baddeleyite (zirconium(IV) oxide), niobium substituting for zirconium, overall spin moment 1 μB when the defect charge is 0, 2 μB when it is -1 / DD-r2SCAN (remark: from an extrapolated curve; such barriers missed their lab check, and real ones can be far lower) / electron capture barrier E$_b$ (classical, CCD, initial charge state q = 0): 0.04 eV
monoclinic HfO2 in P21/c, La on Hf's site next to interstitial Cu, net spin 0 μB at charge +2 and 1 μB at charge +1, in a metastable form at charge +1 / r2SCAN (remark: from an extrapolated curve; such barriers missed their lab check, and real ones can be far lower) / electron capture barrier E$_b$ (classical, CCD, initial charge state q = +2): 2.10 eV
4H-carborundum in P6$_3$mc, No. 186, vanadium substituting for silicon complexed with chlorine substituting for carbon, on the quasi-cubic site of C and the quasi-cubic site of Si, net spin 3 μB at charge +1 and 2 μB at charge 0 / HISS (remark: the spin is unsure; a lower electronic state was found; such barriers missed their lab check, and real ones can be far lower) / electron capture barrier E$_b$ (classical, CCD, initial charge state q = +1): 0.09 eV / Marcus electron-capture barrier, q = +1: 0.01 eV
diamond cubic Si in Fd-3m, Bi on Si's site next to Te on Si's site, net spin 0 μB at charge +3 and 1 μB at charge +2 / DD-r2SCAN (remark: one charge is never the lowest (negative U); the pair isn't bound at some charges; such barriers missed their lab check, and real ones can be far lower) / classical barrier for hole capture at charge state +2 (configuration-coordinate diagram): 0.01 eV / Marcus hole-capture barrier, q = +2: 0.01 eV
wurtzite gallium mononitride in P6$_3$mc, No. 186, vacancy–zinc defect pair (v$_{Ga}$–Zn$_{Ga}$), overall spin moment 3 μB when the defect charge is -1, 2 μB when it is -2 / HISS (remark: the spin is unsure; the pair isn't bound at some charges; from an extrapolated curve; such barriers missed their lab check, and real ones can be far lower) / electron capture barrier E$_b$ (classical, CCD, initial charge state q = -1): 0.52 eV / classical barrier for hole capture at charge state -2 (configuration-coordinate diagram): 0.90 eV
wurtzite aluminium nitride in P6$_3$mc, No. 186, sodium substituting for aluminum, net spin moment: 2 μB for charge 0, 1 μB for charge -1, metastable defect configuration for charge -1 / r2SCAN (remark: from an extrapolated curve; such barriers missed their lab check, and real ones can be far lower) / classical barrier for hole capture at charge state -1 (configuration-coordinate diagram): 0.25 eV
beta-gallium sesquioxide, sulfur substituting for oxygen, O sublattice position coordinated by 3 Ga atoms, mean separation 1.91 Å, total spin magnetization 1 μB (charge state +3), 0 μB (charge state +2) / r2SCAN (remark: one charge is never the lowest (negative U); one charge would lose its carrier to a band; the host also self-traps holes; such barriers missed their lab check, and real ones can be far lower) / classical barrier for hole capture at charge state +2 (configuration-coordinate diagram): 0.35 eV
corundum (aluminum(III) oxide), molybdenum substituting for aluminum, overall spin moment 0 μB when the defect charge is +3, 1 μB when it is +2 / HISS (remark: the carrier changes its orbital on the way; such barriers missed their lab check, and real ones can be far lower) / classical barrier for hole capture at charge state +2 (configuration-coordinate diagram): 0.03 eV / Marcus hole-capture barrier, q = +2: 0.03 eV
bixbyite In2O3 in Ia-3, Co on In's site, on the In site with 6 O neighbours at a mean 2.18 Å, net spin 3 μB at charge +1 and 4 μB at charge 0, in a metastable form at charge +1 / DD-r2SCAN (remark: such barriers missed their lab check, and real ones can be far lower) / electron capture barrier E$_b$ (classical, CCD, initial charge state q = +1): 0.51 eV / Marcus electron-capture barrier, q = +1: 1.08 eV
wurtzite zinc monoxide, technetium substituting for zinc, net spin moment: 3 μB for charge +2, 4 μB for charge +1, metastable defect configuration for charge +2 / HSE06 (remark: such barriers missed their lab check, and real ones can be far lower) / classical barrier for hole capture at charge state +1 (configuration-coordinate diagram): 0.17 eV